Calculated properties

Hf3C2N (Immm) by DFT (LDA) -> DOS within ~0.4 eV of E<sub>F</sub> 0.182 states/eV per atom
Cs<sub>2</sub>SnBr<sub>3</sub>Cl<sub>3</sub> (No. 42) by DFT-PBEsol -> heat of formation -1.5 eV/atom
CdHgTe<sub>2</sub> (No. 115), Au<sub>Hg</sub> defect, substituted fraction x = 1/8 by B3LYP (remark: doubtful: the k-mesh, or the interpolation on it, may be too coarse) -> total spin moment per cell 3 μB, highest spin magnetic moment among all atomic sites 0.197 μB
BaMg<sub>2</sub>Tl (No. 225), (110) surface, 10.8 Å thick film by DFT-r2SCAN -> E<sub>vac</sub> − E<sub>F</sub> 2.3 eV
Sn<sub>2</sub>GeSe<sub>6</sub> (No. 162) by PET-OMAD-S+D3(BJ) (machine-learned potential) -> average volume per atom 22 Å³/atom
L10 NiPt (P4/mmm), (110) surface, 3.8 Å film by DFT-PBE -> E<sub>vac</sub> − E<sub>F</sub> 5.4 eV
Ti2NbN3 (I4/mmm), W substituting for Nb, 1 in 5 by DFT-PBEsol -> a 3.018 Å, c-axis length 12.77 Å, mean distance between the dopant and its 6 nearest neighbours 2.123 Å, volume change per atom -0.529 %
Be<sub>3</sub>Te<sub>2</sub>S (No. 9) by DFT-PBEsol -> theoretical E<sub>g</sub> 1.8 eV
nickel trialuminide (NiAl<sub>3</sub>) (No. 166) by vdW-DF-cx -> DOS within ~0.4 eV of E<sub>F</sub> 0.348 states/eV per atom
AlGa2B3N6 (Cm), (010) surface, 4.3 Å film by DFT-r2SCAN -> surface energy 1.5 J/m2
CdZrN2 (R-3m), (10-10) surface, 3.8 Å film by DFT-PBE -> conduction band minimum below the vacuum level 4.2 eV
wurtzite copper(I) chloride by DFT-PBE -> a 3.819 Å, c-axis length 6.325 Å, density ρ 4.115 g cm⁻³, avg. NN distance r<sub>NN</sub> 2.333 Å, closest atom–atom distance 2.333 Å [lab value: a = 3.91, c = 6.42 Å (high-temperature form, above 412 C); CuCl (cubic, F-43m): density 4.14 g/cm³ (298 K)]
NiB (Cmcm) by DFT-PBE -> a 2.948 Å, lattice parameter b 7.362 Å, c-axis length 2.982 Å, density ρ 7.132 g cm⁻³, avg. NN distance r<sub>NN</sub> 1.947 Å, closest atom–atom distance 1.787 Å [lab value: a = 2.93 Å (oC8, on the paper's own axes), density 7.13 g/cm³ (CrB type)]
Bi2Sb2S3Te3 (Cm) by PBE+D3(BJ) -> average volume per atom 29 Å³/atom
ruthenium diboride (RuB<sub>2</sub>) (No. 59), (100) surface, 5.7 Å thick film by DFT-PBEsol -> E<sub>vac</sub> − E<sub>F</sub> 5.1 eV
MgCd<sub>2</sub>ZnTeSe<sub>3</sub> (No. 1) by MACE-MPA-0 (machine-learned potential) -> isotropic shear modulus μ (Hill approximation) 16.24 GPa, VRH-averaged elastic modulus E 43.19 GPa, Γ-point frequency of the computational cell's topmost phonon branch 254.4 cm⁻¹, energy of mixing ΔE<sub>mix</sub> (reference states: MgCd<sub>2</sub>ZnTe<sub>4</sub> and MgCd<sub>2</sub>ZnSe<sub>4</sub>, both in space group I-4) 11.07 meV atom⁻¹, Poisson's ratio (Voigt–Reuss–Hill average) 0.330, speed of sound (longitudinal, polycrystalline) 3.639 km s⁻¹
Sn<sub>2</sub>CSi<sub>5</sub> (No. 8) by SevenNet-0 (machine-learned potential) -> average volume per atom 20 Å³/atom
GeSiO<sub>4</sub> (No. 7), (010) surface, 14.3 Å thick film by DFT-PBE -> IP 8.0 eV
CdBiO<sub>2</sub>Br (No. 11), (010) surface, 6.3 Å thick film by PBE+D3(BJ) (remark: doubtful: it includes the strain energy of another functional's geometry) -> surface energy 0.6 J/m2
VS2 (P-3m1), sheet, 1 layer by r2SCAN+rVV10 -> E<sub>vac</sub> − E<sub>F</sub> 5.6 eV
SrCdGeTe<sub>4</sub> (No. 111), (100) surface, 12.6 Å thick film by DFT-PBE -> surface energy 0.1 J/m2
Mn<sub>3</sub>Pt (No. 194), (10-10) surface, 8.9 Å thick film by DFT-PBE (remark: doubtful) -> DOS at E<sub>F</sub> 0.802 states/eV per atom
AlInGaPSb<sub>2</sub> (No. 20), (110) surface, 5.7 Å thick film by DFT-PBEsol -> avg. NN distance r<sub>NN</sub> 2.557 Å, geometric slab thickness excluding atomic radii 4.671 Å, closest atom–atom distance 2.377 Å
silica (SiO<sub>2</sub>) (No. 9), (010) surface, 13.2 Å thick film by SevenNet-0 (machine-learned potential) -> surface energy 1.7 J/m2 [lab value: SiO2 (phase not stated): mean surface energy 0.3 J/m²]
ZrNi2 (Fd-3m), neutral Zr-on-Ni antisite, 24-atom cell by DFT-PBEsol -> DOS within ~0.4 eV of E<sub>F</sub> 1.016 states/eV per atom
Ba4ZrTiSn2O12 (I4/mmm) by MACE-MPA-0+D3(BJ) (machine-learned potential) -> average volume per atom 14 Å³/atom
β-nickel hydride, (110) surface, 9.1 Å thick film by DFT-PBEsol -> E<sub>vac</sub> − E<sub>F</sub> 4.6 eV
Sc<sub>2</sub>InN<sub>3</sub> (No. 164), (10-10) surface, 11.2 Å thick film by DFT-PBE -> conduction band minimum below the vacuum level 3.0 eV
hafnium titanate (HfTiO<sub>4</sub>) (No. 119), (100) surface, 7.8 Å thick film by DFT-PBEsol -> IP 6.9 eV
Zn<sub>2</sub>In<sub>2</sub>Se<sub>3</sub>S (No. 123) by PET-OMat-S (machine-learned potential) -> heat of formation -0.4 eV/atom
half-Heusler LuPtBi by DFT-PBE -> DOS within ~0.4 eV of E<sub>F</sub> 0.102 states/eV per atom
cubic Mo<sub>4</sub>GaSe<sub>8</sub>, neutral Mo<sub>Se</sub> defect (4-fold site), supercell of 26 atoms by DFT-PBEsol (remark: doubtful) -> DOS within ~0.4 eV of E<sub>F</sub> 0.386 states/eV per atom